{"compound": "α-cristobalite SiO2(101) with 4.9 Q³ silanols/nm²", "system": "N atom (in C9H17HfN2O3; bonded to 2 C and Hf; accepting an H bond from O; one of 2 alike) of the adsorbed product of the step O-Hf(C5H5)(NMe2)2* + O3 → O-Hf(C5H5)(NMe2)(NMeCH2-OOOH)* (earlier: HfCp(NMe2)3 binds at O-H and loses NMe2 as HNMe2), at a coverage of 0.61/nm²", "method": "PBEsol ΔSCF on r2SCAN+rVV10 geometries", "remark": "not checked against measurements; the product may have lower forms", "BE(N 1s) − BE(N 1s of N bound to 2 C and one Hf in gas-phase HfCp(NMe2)3) [eV]": 0.64}